Calculated properties

Tl2Ga2Se3Te [P3m1] by MACE-MPA-0+D3(BJ) (machine-learned potential) => frequency of the lowest Γ-point optical mode (negative values denote imaginary frequencies) 14.06 1/cm
In7GaPSb7 [Cm] by PET-OMat-S (machine-learned potential) => frequency of the lowest Γ-point optical mode (negative values denote imaginary frequencies) 26.06 1/cm
C2 Si1 Zr1 [R3m, rhombohedral] by PET-OMat-S (machine-learned potential) => frequency of the lowest Γ-point optical mode (negative values denote imaginary frequencies) 136.8 1/cm
Ag2 Au1 Sb1 [P-6m2, hexagonal] by GGA-PBEsol => frequency of the lowest Γ-point optical mode (negative values denote imaginary frequencies) 30.30 1/cm
ZrNbSi2 [Pm] by MACE-MPA-0 (machine-learned potential) => frequency of the lowest Γ-point optical mode (negative values denote imaginary frequencies) 83.61 1/cm
ordered W0.375Mo0.625 [C2, monoclinic] by EAM (force field) => frequency of the lowest Γ-point optical mode (negative values denote imaginary frequencies) 101.4 1/cm
wurtzite GaN [P63mc], +3% biaxial strain in the (11-20) plane, other dimensions held by Tersoff (force field) => frequency of the lowest Γ-point optical mode (negative values denote imaginary frequencies) 155.3 1/cm
Bi1 Sb1 Sn1 Te4, sheet, +3% equibiaxial in-plane strain by PET-OMAD-S (machine-learned potential) => frequency of the lowest Γ-point optical mode (negative values denote imaginary frequencies) 27.90 1/cm
Ge3 Si2 Sn1 [Imm2, orthorhombic], -1.2% equibiaxial strain in (001) by GFN1-xTB (tight binding) => frequency of the lowest Γ-point optical mode (negative values denote imaginary frequencies) 49.17 1/cm
NiAg [R-3m], +1.5% uniaxial strain along [0001] by SevenNet-l3i5 (machine-learned potential) => frequency of the lowest Γ-point optical mode (negative values denote imaginary frequencies) 95.23 1/cm
TiAl [P-6m2], at 12 GPa by GGA-PBEsol => frequency of the lowest Γ-point optical mode (negative values denote imaginary frequencies) 197.9 1/cm
SnO2 [P3121] by LDA => frequency of the lowest Γ-point optical mode (negative values denote imaginary frequencies) 106.3 1/cm, average ε_∞ 4.424, polarization-averaged long-wavelength refractive index 2.103 [lab value: SnO2 (P42/mnm): refractive index = 2 (at 589 nm); SnO2 (rutile, P42/mnm): electronic permittivity = 3.92 (low temperature)]
C1 Li6 Se1 [P-6m2, hexagonal] by PET-OMat-S (machine-learned potential) => frequency of the lowest Γ-point optical mode (negative values denote imaginary frequencies) 105.6 1/cm
Al2 As8 B5 Sc1 [Cm, monoclinic] by PET-OMAD-S (machine-learned potential) => frequency of the lowest Γ-point optical mode (negative values denote imaginary frequencies) 71.86 1/cm
Cl1 Cs1 F1 Rb1 [P4mm, tetragonal], +1% [110] uniaxial strain by GGA-PBE => frequency of the lowest Γ-point optical mode (negative values denote imaginary frequencies) 18.89 1/cm, average ε_∞ 2.175, polarization-averaged long-wavelength refractive index 1.475
Mg2 Sb2 Yb1 [P-3m1, trigonal], -0.75% equibiaxial strain in (0001) by GGA-PBEsol => frequency of the lowest Γ-point optical mode (negative values denote imaginary frequencies) 81.16 1/cm